Computed values

| formula | case | functional | mean bond length from V to the ligand's alcohol O [Å] | mean bond length from V to the ligand's carboxyl O [Å] | mean bond length from V to oxo [Å] | mean bond length from V to hydroxide [Å] | mean bond length from V to water [Å] | number of hydrogen bonds donated to the outer waters |
|---|---|---|---|---|---|---|---|---|
| [VO(C6H6O7)(OH)(H2O)] dissolved in water | octahedral, singlet, ligand bound by 1 alcohol O and 2 carboxyl O, protonated at carboxyl O ×2; ligand, in any protonation state: citrate | B3LYP-D4/C-PCM with 12 explicit outer waters | 1.836 | 2.236 | 1.583 | 1.785 | 1.988 | 5 |